[HSE06+D3(BJ)] hexagonal Ga3AlSe4 (gallium aluminum selenide) (P6_3mc, #186), neutral Se vacancy (site 4 of 4), 48-atom cell, from the pure elements (remark: doubtful: it includes the strain energy of another functional's geometry): formation energy E_f = 3.47 eV
[HSE06 hybrid DFT] SnGe10Si (Cm), neutral Ge vacancy (site 5 of 10), 36-atom cell, from the pure elements (remark: doubtful: it includes the strain energy of another functional's geometry): formation energy E_f = 1.84 eV
[BLYP] Sc4ZrCu (P4/mmm), neutral Sc-on-Cu antisite, 24-atom cell, from the pure elements (remark: doubtful: it includes the strain energy of another functional's geometry): formation energy E_f = 1.73 eV
[r²SCAN+rVV10] orthorhombic Mg-Y-Ag compound Mg2YAg (Cmcm, #63), neutral O at an interstitial site, 32-atom cell, from the pure elements: formation energy E_f = -5.17 eV
[HSE06 hybrid DFT] orthorhombic SiSn (Fmmm, #69), neutral Sn on the Si site, 48-atom cell, Si-rich (remark: doubtful: it includes the strain energy of another functional's geometry): formation energy E_f = -0.68 eV
[SevenNet-l3i5 (machine-learned potential)] Fe11Co5 (P4/mmm), neutral Fe vacancy (site 1 of 4), 32-atom cell, Fe-rich: formation energy E_f = 1.91 eV
[HSE06 hybrid DFT] monoclinic ScIn2Hf4N7 (scandium indium hafnium nitride) (C2/m, #12), neutral Hf vacancy (site 1 of 2), 28-atom cell, from the pure elements (remark: doubtful: it includes the strain energy of another functional's geometry): formation energy E_f = 1.89 eV
[DFT (PBEsol)] hexagonal LiBaP (lithium barium phosphide) (P6_3/mmc, #194), neutral P vacancy, 24-atom cell, from the pure elements: formation energy E_f = 3.66 eV
[DFT (PBEsol)] triclinic CuMn2As2O8 (P-1, #2), neutral H at an interstitial site, 26-atom cell, from the pure elements: formation energy E_f = 0.16 eV
[r2SCAN meta-GGA] triclinic Al2HgSeTe3 (P1, #1), neutral Al vacancy (site 1 of 2), 35-atom cell, from the pure elements: formation energy E_f = 3.04 eV
[r2SCAN meta-GGA] orthorhombic Ta2MoN3 (tantalum molybdenum nitride) (Pmc2_1, #26), neutral N vacancy (next to 5 Ta), 24-atom cell, from the pure elements: formation energy E_f = 3.42 eV
[DFT (PBEsol)] B1 ScN, neutral C at an interstitial site, 32-atom cell, N-rich: formation energy E_f = 5.25 eV